aluminate sodalite Cd4Al6O12Te, silicon substituting for aluminum, sublattice concentration 1/12
functional: r2SCAN
remark: doubtful: the moment doesn't fit the electron count, so bands are partly filled on this k-mesh
cell spin magnetic moment: 0.723 Bohr magnetons
highest spin magnetic moment among all atomic sites: 0.028 Bohr magnetons